Simulation summary

crystal & symmetry & case & theory & remark & result \\
\hline
MnCo₃B₂ & Fmm2, no. 42 & - & DFT (LDA) & - & computed electronic band gap 0.00 eV \\
CaRuP (100) surface & P4/nmm, no. 129 & 12.1 Å slab & DFT (PBEsol) & - & DOS near EF (about ±0.2 eV) 0.762 states/eV per atom \\
ZrAg₄ (001) surface & Immm, no. 71 & 14.5 Å slab & hybrid DFT (HSE06) & doubtful: it includes the strain energy of another functional's geometry & specific surface energy 0.78 J/m^2 \\
Sn₂CdTeS₂ & Cmcm, no. 63 & - & DFT (PBEsol) & - & DOS near EF (about ±0.4 eV) 0.148 states/eV per atom \\
Ge3Si2 & I41/amd & (001) surface, 20.9 Å film, hydrogen-capped & DFT (r2SCAN) & - & ionisation energy 4.66 eV \\
Mg₂NiGa₃ (010) surface & Cmcm, no. 63 & 8.5 Å slab & HSE12 & doubtful: it includes the strain energy of another functional's geometry & specific surface energy 1.14 J/m^2 \\
CaHe2ZrF6 & Fm-3m & neutral Ca vacancy, 40-atom cell & DFT (LDA) & - & net μ_spin per cell 2 μ_B \\
Ir₄Co & - & (0001) surface slab, around 11 Å thick, {111} surface in the parent cubic setting & MS1 & - & computed electronic band gap 0.00 eV \\
Cd₃HgZn₂Te₆ & Pm, no. 6 & P_Te defect (next to 1 Cd and 3 Zn), 1 in every 12 substituted & MACE-MPA-0 (machine-learned potential) & - & substitutional energy 0.96 eV \\
vanadium dioxide (010) surface & P1̄, no. 2 & 5.0 Å slab & DFT (r2SCAN) & - & mean nearest-neighbor separation 1.738 angstrom; film thickness measured between the outermost atomic centers 3.816 angstrom; smallest interatomic separation 1.663 angstrom \\
Sc₂Ni₆Si & P3̄m1, no. 164 & - & DFT (PBEsol) & - & lowest Γ-point phonon frequency excluding acoustic modes (imaginary reported as negative) 125.0 1/cm \\
beta-zirconium monosilicide & Cmcm, no. 63 & Pb_Si defect, 1 in every 12 substituted & AM05 & - & DOS near EF (about ±0.4 eV) 0.371 states/eV per atom \\